Computed values

Pb3Hf2SnO9 in P4/mmm
functional: PBE
conduction-band effective mass: 0.30 m0

Al2PSb in P3m1, -1.5% uniaxial strain along [11-20]
functional: r2SCAN
conduction-band effective mass: 0.19 m0

cerussite (PbCO3) in Pnma, +1% biaxial strain in the (001) plane
functional: PBE
conduction-band effective mass: 0.69 m0

MgZn3Te4 in Pmm2
functional: LAK
conduction-band effective mass: 0.14 m0

Ba2GaVO6 in Pmm2, no. 25
functional: WC
remark: doubtful
conduction-band effective mass: 1.04 m0

GaInO3 in R3c, no. 161, biaxial ε∥ = +1.5%, (0001) plane
functional: WC
conduction-band effective mass: 0.15 m0

HgZn4Se4Te in Imm2, no. 44, +2.4% biaxial strain in (001), no Poisson relaxation
functional: PBEsol+D3
conduction-band effective mass: 0.06 m0

MgCd3Se4 in Amm2, no. 38, using the MgCd3S4 cell parameters
functional: PBE
conduction-band effective mass: 0.11 m0

Sc2BiO4I in P4/mmm, no. 123
functional: PBEsol
conduction-band effective mass: 0.86 m0

Ba3ZrTi2O9 in Pmm2, no. 25, ε = -2.4% along [010], all other strain components zero
functional: PBEsol
conduction-band effective mass: 0.76 m0

HfTiO4 in I-4m2, no. 119
functional: LDA
conduction-band effective mass: 0.75 m0

YScGaN3 in I4mm, no. 107
functional: revPBE
conduction-band effective mass: 0.16 m0

W2MoSe6, sheet, on the lattice of W2MoS6
functional: PBEsol
remark: doubtful
conduction-band effective mass: 0.51 m0

Li2W2O7 in P-1, no. 2, biaxial ε∥ = +1%, (001) plane
functional: PBEsol
conduction-band effective mass: 3.34 m0

3C-SiC in F-43m, +0.75% uniaxial strain along [110]
functional: PBE
remark: doubtful: the result may have an error that comes from the set-up or the analysis
conduction-band effective mass: 0.30 m0
observed: unstrained SiC (3C, F-43m): electron mass = 0.32 m_e (conductivity)

Pb4SSeTe2 in R3m, no. 160
functional: PBEsol
conduction-band effective mass: 0.66 m0

C in Fd-3m, no. 227, biaxial ε∥ = -1%, (001) plane
functional: PBEsol+D3
conduction-band effective mass: 0.39 m0
observed: unstrained C (diamond, Fd-3m): electron mass = 0.386 m_e (single crystal, conductivity, time-resolved cyclotron resonance)

CuCrO2 in C2/m, no. 12, biaxial ε∥ = -1%, (001) plane
functional: PBEsol
conduction-band effective mass: 0.93 m0

LaYLu2O6 in Pm, no. 6, ε = +2% along [100], all other strain components zero
functional: r2SCAN
conduction-band effective mass: 0.63 m0

YLuSi2O7 in C2, no. 5, ε = +1.6% along [001], all other strain components zero
functional: PBEsol
conduction-band effective mass: 0.47 m0

Sn2Ge3SiN8 in Cm, no. 8
functional: PBEsol
conduction-band effective mass: 0.18 m0

SnSi5Ge6 in C2, no. 5, uniaxially strained by +1% along [010]
functional: AM05
conduction-band effective mass: 0.27 m0

KAg2PS4 in I-42m, no. 121, +3% biaxial strain in (100), no Poisson relaxation
functional: PBE
conduction-band effective mass: 0.24 m0

Sc3InGa2N6 in C2, no. 5, using the Sc3InAl2N6 cell parameters
functional: r2SCAN
conduction-band effective mass: 0.54 m0